First-principles data

hydroxylated α-cristobalite SiO₂(101) with 4.9 single silanols per nm², etch step (*O)2(*S)SiF + HF(g) + HF(g) → (*O)(*S)SiF2 + *OH + HF(g) (HF breaking the Si-O back bond, with a second HF as the proton's relay; S in place of one of the site's O neighbours), periodic surface cell, 1.63 nm² in area by ωB97M-V//r²SCAN+rVV10 with a CCSD(T) cluster correction (remark: not checked against measurements) -> combined adsorption energy of the two reactant molecules before reaction (negative = exothermic) -1.16 eV, ΔE_rxn (separated reactants → separated products) 0.21 eV, energy of reaction from the isolated reactants to the adsorbed products, without desorption -0.34 eV
aminated monoclinic HfO₂(001) with bridging NH₂ at 3.8 per nm² and bridging OH at 3.8 per nm², etch step *Hf + *OH + HCl(g) + H2O(g) → *Hf-Cl + H2O(g) + H2O(g) (HCl turning OH into H2O, with H2O as the proton's relay), periodic surface cell, 1.06 nm² in area by ωB97M-V//r²SCAN+rVV10 (remark: not checked against measurements; the surface is metastable, as it has a lower form) -> combined adsorption energy of the two reactant molecules before reaction (negative = exothermic) -0.71 eV, minimum ΔE_rxn over the sites sampled (separated reactants → separated products) 0.72 eV